At the PBEsol level, TaNb in Pm-3m shows a DOS near EF (about ±0.4 eV) of 1.329 states/eV per atom and a ΔE_mix vs. Im-3m Nb and Im-3m Ta of -1.795 meV per atom.
At the PBE+D3(BJ) level, substitutional vanadium on the tantalum site in TaMoS2Te2 in P-6m2, no. 187 (1 out of 4) shows a DOS near EF (about ±0.4 eV) of 0.520 states/eV per atom, an electron spin polarization in an energy window around EF of -8.04 %, a total magnetization of the cell of 1.835 μB and a largest atomic spin magnetic moment of 0.909 μB.
At the LAK level, Pt2Ru3 in I4/mmm, no. 139 (biaxially strained by -0.8% in the (001) plane) shows a DOS near EF (about ±0.4 eV) of 1.046 states/eV per atom.
At the PBEsol level, substitutional chlorine on the carbon site (ClC) (next to 5 Ti and 1 Zr) in TiZrCN in P4mm, no. 99 (1 out of 8) shows a DOS near EF (about ±0.4 eV) of 0.331 states/eV per atom.
At the PBEsol level, a neutral H interstitial in Hf3C2N in Immm (30-atom cell) shows a DOS near EF (about ±0.4 eV) of 0.196 states/eV per atom.
According to LDA, Mo2CrN3 in P-6m2, no. 187 has a DOS near EF (about ±0.4 eV) of 0.642 states/eV per atom.
According to AM05, Ba4Sn2TiRuO12 in I4/mmm (remark: doubtful) has a DOS near EF (about ±0.4 eV) of 0.189 states/eV per atom and an electron spin polarization in an energy window around EF of -70.61 %.
At the r²SCAN level, the neutral nitrogen vacancy (VN) (site 2 of 4) in ZrTiN2 in Cmmm, no. 65 (calculated in a cell of 32 atoms) shows a DOS near EF (about ±0.4 eV) of 0.391 states/eV per atom.
At the optB88-vdW level, the neutral nitrogen vacancy (VN) (site 2 of 3) in Hf5N5O2 in C2/m, no. 12 (calculated in a cell of 36 atoms) shows a DOS near EF (about ±0.4 eV) of 0.138 states/eV per atom.
According to LDA, I substituting for Se (next to 2 Ti and 1 Zr) in a sheet of ZrTiSe2Te2 (12.5% I) (remark: doubtful) has a DOS near EF (about ±0.4 eV) of 0.395 states/eV per atom.
According to r²SCAN, Pb2ZrNbO6 in Fm-3m has a DOS near EF (about ±0.4 eV) of 0.370 states/eV per atom and a highest Γ-point phonon frequency of the simulation cell of 786.5 cm^-1.
According to BLYP, a neutral Ge vacancy in Ti2SiGe in P-6m2 (36-atom cell) has a DOS near EF (about ±0.4 eV) of 0.628 states/eV per atom.